Computed values

| Formula | System | Method | Remark | Result |
|---|---|---|---|---|
| layered hexagonal ZnO, held flat | clamped to the wurtzite phase's (0001) plane at -1% biaxial strain | r²SCAN+rVV10 | the same calculation in HSE06 missed its lab check | computed E_gap 1.42 eV |
| CH3CHCHC(ads) → CH3CCHC(ads) + H(ads) on NiSi(111) with mixed Ni/Si termination | - | RPBE//rev-vdW-DF2 | - | activation barrier relative to the adsorbed reactant 0.84 eV |
| gas-phase ion-pair formation e⁻ + TiCp(OMe)3 → Ti(OMe)3⁺ + Cp⁻ + e⁻ | - | B2GP-PLYP-D3(BJ)//ωB97X-D3(BJ) | not checked against measurements | thermochemical threshold Eth(0 K) 7.79 eV |
| Cu diffusion along the (10-12)[1-210] symmetric tilt grain boundary in hcp Ru | - | PBEsol | the same calculation in r2SCAN missed its lab check; may depend on the cell's width | copper interstitial or interstitialcy migration barrier in the [10-1-1] direction 2.14 eV |